Simulation summary

- CaHgSiO$_4$·H$_2$O (#9): r²SCAN field gradient Vzz (Hg) -52.0 ×10²¹ V/m², field gradient's asymmetry (Hg) 0.25
- Ag5AuTe4 (C2/m, monoclinic): r2SCAN+rVV10 field gradient Vzz (Au) -22.9 ×10²¹ V/m², field gradient's asymmetry (Au) 0.25, quadrupole coupling size (Au) 303 MHz, highest NQR line (Au) 153 MHz
- Mg$_3$RuIr$_2$Sn$_3$ intermetallic (#189): r²SCAN field gradient Vzz (Ir) 7.33 ×10²¹ V/m², field gradient's asymmetry (Ir) 0.00, quadrupole coupling size (Ir) 145 MHz, highest NQR line (Ir) 72.3 MHz
- Sr$_2$IrPdGa$_4$ intermetallic (#38): r²SCAN field gradient Vzz (Ir) 20.1 ×10²¹ V/m², field gradient's asymmetry (Ir) 0.22, quadrupole coupling size (Ir) 397 MHz, highest NQR line (Ir) 200 MHz
- SrHgAl intermetallic (#44): r²SCAN field gradient Vzz (Hg) 45.2 ×10²¹ V/m², field gradient's asymmetry (Hg) 0.15, quadrupole coupling size (Hg) 423 MHz, highest NQR line (Hg) 212 MHz
- WFeRhIr intermetallic (#119): r²SCAN field gradient Vzz (W) -1.69 ×10²¹ V/m²
- Sc$_2$Mg$_3$Ag$_2$Au intermetallic (#115): r²SCAN field gradient Vzz (Au) 3.06 ×10²¹ V/m², field gradient's asymmetry (Au) 0.00
- Nb$_4$AuC$_2$Se (#187): r²SCAN field gradient Vzz (Au) -34.9 ×10²¹ V/m², field gradient's asymmetry (Au) 0.00, quadrupole coupling size (Au) 461 MHz, highest NQR line (Au) 231 MHz, field gradient Vzz (C) 0.16 ×10²¹ V/m²